Ba2PSbZn in P21/m by DFT (r2SCAN) → rms displacement of P along one axis at 0 K 5.5 pm, rms displacement of P along one axis at 300 K 11.3 pm, rms displacement of Zn along one axis at 0 K 5.0 pm, rms displacement of Zn along one axis at 300 K 12.0 pm, rms displacement of Sb along one axis at 0 K 4.2 pm, rms displacement of Sb along one axis at 300 K 11.3 pm
LiS2Sb in C2/c by DFT (r2SCAN) → E_f -0.8 eV atom⁻¹